Simulation summary

Ba2Al2S5 (No. 15), (110) surface plane, top layer BaAl, then 2 S, from the bulk band edges
functional: HSE
ionization potential: 5.13 eV

Ni2V2O7 (nickel(II) pyrovanadate) (No. 14), (010) surface plane, top layer O (out of Ni2O5), then V, O, Ni2O4 (out of Ni2O5) and O, from the bulk band edges
functional: HSE
CBM depth below vacuum: 5.01 eV

SrGa2O4 (strontium gallate) (No. 14), interstitial O (O(i))
functional: r2SCAN with HSE06 band edges
zero-phonon line energy E_ZPL for capture of a hole by the defect with charge -1: 2.99 eV
Franck–Condon relaxation energy on hole trapping by the -1 charge state: 2.28 eV

Ru9Zn7Sb8 (Fm-3m), dilute Cu solute
functional: r²SCAN
remark: it replaces Ru
solution energy E_sol at solute saturation: -0.39 eV
ΔV: -0.5 Å³ per solute atom

Sr2CaTeO6 (No. 14), (010) surface plane, top layer O, then O and SrO, from the bulk band edges
functional: HSE
CBM depth below vacuum: 1.83 eV

BaO3 (No. 41), (100) surface plane, top layer O, then BaO, from the bulk band edges
functional: r²SCAN
ionization potential: 3.90 eV

Hf3O3N2 (No. 8), vacancy on the O sublattice (V(O)), site 2a: 0.91 0 0.82
functional: HSE
E(−/2−) - E_VBM: 4.38 eV
E_CBM - E(−/2−): 0.16 eV

ZnFe2(SeO3)4 (No. 7), (010) surface plane, top layer 2 O, then Se, from the bulk band edges
functional: r2SCAN+U
CBM depth below vacuum: 4.98 eV